formula & system & method & remark & result \\
\hline
gas-phase reaction PH2(NH2) → PH2 + NH2 & - & a collision-limit estimate on PBE0-D3(BJ) & not checked against measurements & log10 k$_∞$ (s⁻¹), upper bound, 200 °C -16.5; log10 k$_∞$ (s⁻¹), upper bound, 300 °C -10.6; log10 k$_∞$ (s⁻¹), upper bound, 400 °C -6.4 \\
InGaZnO4 (R3m) with Sc on 25% of the In sites (3.1×10²¹ cm⁻³) & crystal with Ga and Zn in separate layers, periodic array of neutral dopants, at the undoped r2SCAN lattice, no spin-orbit coupling & r2SCAN meta-GGA & not checked against measurements & free-carrier-to-dopant ratio n$_{free}$/N$_{dop}$ (carriers in host bands) 0.00 \\